Calculations on a (010)-oriented surface of Pr2PdSn6 (space group Cmmm) with r2SCAN meta-GGA yield an E_surf of 0.84 J/m2.
Calculations on Hf3Zn2N (space group Fd-3m) with r2SCAN meta-GGA yield a modulus of rigidity of 51 GPa and a modulus of elasticity of 135 GPa.
With r2SCAN+rVV10, we obtain for cubic CsSrBr3 a V/N of 41.4 Å³/atom.
With r2SCAN meta-GGA, we obtain for Mn8Ge (space group Cmcm) a bulk modulus B_0 of 78 GPa.
With r2SCAN meta-GGA, we obtain for a (10-13)-oriented surface of Hf2TaW3 (space group P63/mmc) an E_surf of 2.92 J/m2.
With r2SCAN meta-GGA, we obtain for KCr21S36 (space group P-3m1) a V/N of 21.0 Å³/atom.
Calculations on K3Sc8S12 (space group P2/m) with r2SCAN meta-GGA yield a net spin moment of 0.00 μB/atom.
With HSE06+D3, we obtain for Bi3Sc2IrO9 (space group P-3) a V/N of 14.7 Å³/atom.